First-principles data

formula	symmetry	functional	net magnetic moment μ [μB per atom]
Ru2FePb	Fm-3m, no. 225	GGA-PBE	1.05